* Mo<sub>3</sub>WTa (I4mm): r2SCAN resistivity at 300 K 5 μΩ cm
* Mo2W5 (R-3m), on the lattice of Ti2W5: PBEsol resistivity at 300 K 6 μΩ cm
* PdAl4Si (R-3m): r2SCAN resistivity at 300 K 15 μΩ cm
* AlRuTi<sub>2</sub> (Immm): PBEsol resistivity at 300 K 42 μΩ cm
* Mg2LaZn3 (P6/mmm): PBEsol resistivity at 300 K 42 μΩ cm
* Ga<sub>2</sub>AuAlBa (Imm2): r2SCAN resistivity at 300 K 22 μΩ cm
* V<sub>2</sub>CGe (R3m): r2SCAN resistivity at 300 K 27 μΩ cm [expt.: V2CGe (P63/mmc): resistivity = 36 μΩ cm (300 K)]
* AuCuMg4 (I422, No. 97): PBEsol resistivity at 300 K 6 μΩ cm
* In<sub>2</sub>AuNi<sub>2</sub> (P3m1): r2SCAN resistivity at 300 K 10 μΩ cm
* ZnTi<sub>2</sub>N (R-3m): PBEsol resistivity at 300 K 35 μΩ cm
* RuV<sub>2</sub>Ti (F-43m): PBEsol resistivity at 300 K 13 μΩ cm
* NaSrBa<sub>2</sub> (Pmmm): PBEsol resistivity at 300 K 48 μΩ cm
* SrZn3Ag2 (P6/mmm): r2SCAN resistivity at 300 K 14 μΩ cm
* HfTi3CN3 (Pm-3m): PBEsol resistivity at 300 K 15 μΩ cm
* MoHfTa<sub>2</sub>P<sub>4</sub> (Pmm2): PBEsol (remark: doubtful) resistivity at 300 K 37 μΩ cm
* SnYMg<sub>2</sub>N (P4/mmm): PBEsol (remark: doubtful) resistivity at 300 K 40 μΩ cm